CdSnS2 (P4mm), at 1 GPa / rev-vdW-DF2 / computed band gap 0.00 eV
GaB3N2P2 (Pmm2, orthorhombic) / DFT-LDA / volume 12.8 Å³ per atom